formula & symmetry & case & method & Bader charge of Hf (one atom 4.4 Å from the defect's centre) [e] \\
\hline
monoclinic HfO2 & P21/c & Mg on Hf's site next to Mg on Hf's site, charge -2 & DFT-r2SCAN & 2.64 \\